Task: estimate the DFT-HSE06 result for the neutral Sn_Ir defect (site 1 of 3) in La2Ir4Sn3Ge (space group P-4m2, #115) (30-atom cell, from the pure elements) (remark: doubtful: it includes the strain energy of another functional's geometry).
Answer: E_f 1.4 eV

Task: estimate the DFT-PBEsol result for MoRh2Cu (space group I4/mmm, #139) (remark: without LO-TO splitting).
Answer: highest Γ-point phonon frequency 223 cm^-1

Task: estimate the PET-MAD-S 1.6+D3(BJ) (machine-learned potential) result for the neutral v_Al defect (next to 1 As and 3 Sb) in GaAl2AsSb2 (space group Cm, #8) (36-atom cell, from the pure elements).
Answer: E_f 2.9 eV

Task: estimate the DFT-PBEsol result for VTaNbC3 (space group P3m1).
Answer: B0 325 GPa

Task: estimate the DFT-HSE06 result for the (100) surface of V8Ir (space group I4/mmm, #139) (13.3 Å film).
Answer: work function Φ 3.8 eV

Task: estimate the optB88-vdW result for the Pb_Sn defect in Pd2AuSnSb (space group P3m1, #156) (1 in 6) (remark: doubtful: it includes the strain energy of another functional's geometry).
Answer: substitution energy E_sub 0.4 eV

Task: estimate the DFT-HSE06 result for the Se_P defect in GaAl3PSb3 (space group Amm2, #38) (16.7% Se).
Answer: theoretical largest eigenvalue gap in the neighborhood of the Fermi level 0.683 eV and theoretical ε(lowest unoccupied) − ε(highest occupied) 0.000 eV

Task: estimate the DFT-HSE06 result for PdCo2Ge2 (space group P4/mbm, #127).
Answer: density of electronic states g(E) within roughly 0.2 eV on either side of the Fermi level 0.389 states/eV per atom

Task: estimate the PET-MAD-S 1.6 (machine-learned potential) result for the (11-20) surface of Mg2Y3In (space group P-3m1, #164) (10.6 Å film).
Answer: surface energy σ 1.0 J/m2

Task: estimate the r²SCAN+rVV10 result for the neutral Va_Te defect (site 2 of 8) in W2MoVTe8 (space group P3m1, #156) (36-atom cell, from the pure elements).
Answer: E_f 0.4 eV

Q: What does DFT-r2SCAN give for a nanosheet of ZrTiI4?
A: The lattice parameter a is 3.764 Å, the b lattice parameter is 6.822 Å and the thickness t measured between outermost atomic centres is 4.234 Å.

Task: estimate the DFT-PBEsol result for the N_C defect (next to 4 Ta and 2 W) in Ta2W3TiC6 (space group P4mm, #99) (1 in 24).
Answer: density of electronic states g(E) within roughly 0.4 eV on either side of the Fermi level 0.394 states/eV per atom

Q: What does DFT-PBEsol give for Ag2LiPO4 (space group I-4, #82)?
A: The heat of formation is -1.6 eV/atom.

Task: estimate the r²SCAN+SOC result for the neutral Sr_Pt defect (4-fold site) in Sr2Pt4Si3 (space group C2, #5) (36-atom cell) (remark: doubtful: the cells may differ in a second way, such as a distortion that only some of them made, so their differences needn't come from the stated change).
Answer: density of electronic states g(E) within roughly 0.4 eV on either side of the Fermi level 0.428 states/eV per atom

Q: What does DFT-r2SCAN give for Rh2Cd5 (space group Pbam, #55)?
A: The lattice parameter a is 5.659 Å, the b lattice parameter is 10.67 Å and the cell parameter along the c axis is 4.374 Å.

Task: estimate the DFT-HSE06 result for the neutral O_i defect in Y3O (space group P6322, #182) (24-atom cell, Y-rich) (remark: doubtful: it includes the strain energy of another functional's geometry).
Answer: E_f -0.2 eV

Task: estimate the DFT-HSE06 result for the neutral Mg_Zn defect (site 2 of 3) in MgCd2Zn3S6 (space group P3m1, #156) (48-atom cell).
Answer: theoretical largest eigenvalue gap in the neighborhood of the Fermi level 2.606 eV and theoretical ε(lowest unoccupied) − ε(highest occupied) 2.606 eV

Q: What does DFT-PBEsol give for the Ti_Cr defect in CrGaAl2 (space group I4/mmm, #139) (1 in 8) (remark: doubtful)?
A: The total magnetic moment per cell is 1.483 μ_B.

Task: estimate the HSE12 result for a (11-20) thin film of Pt2NiAg (about 8 Å thick, with Au for the outermost Ag).
Answer: total magnetic moment per atom 0.5 μB/atom

Task: estimate the DFT-PBEsol result for the Ni_Ga defect in zinc-blende gallium mononitride (space group F-43m, #216) (1 in 16).
Answer: total magnetic moment per cell 3 μ_B and maximum local spin moment 1.586 μ_B

Task: estimate the PBEsol+DMFT result for the Al_Pt defect (next to 8 Co and 4 Pt) in Fe3Co2Pt7Ni2 (space group P4/mmm, #123) (14.3% Al).
Answer: maximum long-time d-shell magnetic moment in the paramagnetic phase 2.601 μ_B and largest instantaneous d-shell moment m_inst 2.833 μ_B

Task: estimate the DFT (LDA) result for Os substituting for Ru in MgRuIn2 (space group Cmcm) (1 in 6) (remark: doubtful: it includes the strain energy of another functional's geometry).
Answer: substitution energy E_sub 0.7 eV

Task: estimate the r²SCAN+D3(BJ) result for the neutral Se_S defect in Hf3TiS2Se6 (space group C2/m, #12) (36-atom cell).
Answer: average nearest-neighbor outward relaxation at the defect site 0.023 Å and maximum atomic displacement in the host lattice 0.031 Å

Task: estimate the v2-sregTM result for the Ga_Si defect in BaZnSi (space group P63/mmc, #194) (25% Ga).
Answer: density of electronic states g(E) within roughly 0.4 eV on either side of the Fermi level 0.510 states/eV per atom